{"formula": "CuZnSn₂O₆", "sg": "#146", "xc": "SevenNet-0 (machine-learned potential)", "lowest optical phonon at the zone centre (negative if imaginary) [cm⁻¹]": 67.41}
{"formula": "layered hexagonal AlN", "sg": "P63/mmc", "xc": "DFT (PBE)", "remark": "doubtful", "lowest optical phonon at the zone centre (negative if imaginary) [cm⁻¹]": 229.9}
{"formula": "α-LiAlO₂", "case": "+1% biaxial strain in the (0001) plane", "xc": "DFT (PBE)", "lowest optical phonon at the zone centre (negative if imaginary) [cm⁻¹]": 226.4}
{"formula": "RuAl₂", "sg": "#139", "case": "+1% uniaxial strain along [100]", "xc": "SevenNet-0 (machine-learned potential)", "lowest optical phonon at the zone centre (negative if imaginary) [cm⁻¹]": 151.5}
{"formula": "Nb₂CN", "sg": "#164", "case": "-1% biaxial strain in the (0001) plane", "xc": "DFT (PBEsol)", "lowest optical phonon at the zone centre (negative if imaginary) [cm⁻¹]": 174.9}
{"formula": "Rb₂LiLuCl₆", "sg": "#166", "xc": "WC", "lowest optical phonon at the zone centre (negative if imaginary) [cm⁻¹]": -32.34}
{"formula": "Mg₅S₃Se₂", "sg": "#160", "xc": "PET-MAD-S 1.6+D3(BJ) (machine-learned potential)", "lowest optical phonon at the zone centre (negative if imaginary) [cm⁻¹]": 39.65}
{"formula": "cuprite Cu₂O", "case": "+2.4% biaxial strain in the (111) plane, other dimensions held", "xc": "optB88-vdW", "lowest optical phonon at the zone centre (negative if imaginary) [cm⁻¹]": -41.76}
{"formula": "LiPdAl₂", "sg": "#225", "xc": "r2SCAN meta-GGA", "lowest optical phonon at the zone centre (negative if imaginary) [cm⁻¹]": 200.0}
{"formula": "Al3Sn", "sg": "I4/mmm", "xc": "PET-OMat-S (machine-learned potential)", "lowest optical phonon at the zone centre (negative if imaginary) [cm⁻¹]": 78.77}
{"formula": "Cu₂AuAl", "sg": "#225", "xc": "EAM (force field)", "lowest optical phonon at the zone centre (negative if imaginary) [cm⁻¹]": 145.1}
{"formula": "SnSi₄C₅", "sg": "#160", "xc": "GFN1-xTB (tight binding)", "lowest optical phonon at the zone centre (negative if imaginary) [cm⁻¹]": 88.15}
{"formula": "CrNiSb", "sg": "P-62m", "xc": "PET-OMat-S (machine-learned potential)", "lowest optical phonon at the zone centre (negative if imaginary) [cm⁻¹]": 50.86}
{"formula": "MoSSe", "sg": "P-6m2", "case": "+0.8% biaxial strain in the (0001) plane", "xc": "PBE+D3(BJ)", "lowest optical phonon at the zone centre (negative if imaginary) [cm⁻¹]": 31.88}
{"formula": "CaCl2-type CaBr2", "sg": "Pnnm", "case": "+1% uniaxial strain along [010]", "xc": "DFT (PBEsol)", "lowest optical phonon at the zone centre (negative if imaginary) [cm⁻¹]": 37.13, "mean electronic relative permittivity": 3.312, "long-wavelength refractive index (mean over directions)": 1.820}
{"formula": "In2PSb", "sg": "R3m", "case": "on the lattice of In2PAs", "xc": "DFT (PBE)", "remark": "doubtful: differences from other cells or methods may come from unequal k-meshes, smearings or other settings", "lowest optical phonon at the zone centre (negative if imaginary) [cm⁻¹]": 25.86}
{"formula": "hexagonal close-packed Mg", "case": "-3.6% biaxial strain in the (11-20) plane, other dimensions held", "xc": "DFT (PBE)", "lowest optical phonon at the zone centre (negative if imaginary) [cm⁻¹]": 133.2}
{"formula": "CsPbBr2I", "sg": "P4/mmm", "xc": "PBE+D3", "lowest optical phonon at the zone centre (negative if imaginary) [cm⁻¹]": 15.13}
{"formula": "tetragonal Pt₂Si", "case": "+1.5% uniaxial strain along [001]", "xc": "DFT (PBE)", "lowest optical phonon at the zone centre (negative if imaginary) [cm⁻¹]": 120.3}
{"formula": "Fe₃PtCo₄", "sg": "#123", "xc": "MACE-MPA-0 (machine-learned potential)", "lowest optical phonon at the zone centre (negative if imaginary) [cm⁻¹]": 80.00}
{"formula": "alpha-BiB₃O₆", "xc": "PET-MAD-S 1.6 (machine-learned potential)", "remark": "doubtful: it relaxed to a cell whose proportions differ from the given one's by over 8%", "lowest optical phonon at the zone centre (negative if imaginary) [cm⁻¹]": 133.9}
{"formula": "TlPbI₃", "sg": "#221", "case": "at 6 GPa", "xc": "DFT (PBE)", "lowest optical phonon at the zone centre (negative if imaginary) [cm⁻¹]": -51.74}
{"formula": "Hf₂S", "sg": "#194", "case": "at 8 GPa", "xc": "DFT (PBE)", "lowest optical phonon at the zone centre (negative if imaginary) [cm⁻¹]": 78.43}
{"formula": "half-Heusler TiPtSn", "sg": "F-43m", "case": "-1.5% biaxial strain in the (001) plane", "xc": "DFT (PBEsol)", "lowest optical phonon at the zone centre (negative if imaginary) [cm⁻¹]": 187.0, "mean electronic relative permittivity": 19.82, "long-wavelength refractive index (mean over directions)": 4.452}